formula  symmetry  theory  remark  calculated bandgap energy [eV]
monoclinic Tl2CrZr2Se6  C2/m  r2SCAN+rVV10  -  0.09
NaCu2SnF8  Cmmm  hybrid DFT (HSE06)  -  0.32
triclinic C20H6F12O12S4  P-1  hybrid DFT (HSE06)  -  3.10
hexagonal Mg2CuAl3  P63/mmc  DFT (r2SCAN)  -  0.00
Rb3Cu2MgCl9  P-3m1  DFT (r2SCAN)  -  0.21
trigonal Er2O2(CN2)  P-3m1  hybrid DFT (HSE06)  4f levels left out  5.24
BaHfS3  R-3  hybrid DFT (HSE06)  -  3.48
C30H30N6O4  P-1  hybrid DFT (HSE06)  -  0.45
PaBr4  I41/amd  hybrid DFT (HSE06)  -  3.02
orthorhombic BaMnS2  Pnma  hybrid DFT (HSE06)  -  2.82
monoclinic In2PaBr4Cl2  C2/m  r2SCAN+rVV10  -  1.15
Rb2PoSe4  C2/m  r2SCAN+rVV10  -  1.09